{"compound": "Tc2BiKO6", "space_group": "R3, No. 146", "method": "r2SCAN+rVV10", "calculated band gap [eV]": 1.0}
{"compound": "β-SrCN2", "method": "DFT-HSE06", "calculated band gap [eV]": 4.4}
{"compound": "MgCa2Li2O4", "space_group": "R-3m, No. 166", "method": "DFT-HSE06", "calculated band gap [eV]": 5.8}
{"compound": "TaU2C2", "space_group": "C2/m, No. 12", "method": "DFT-r2SCAN", "calculated band gap [eV]": 0.0}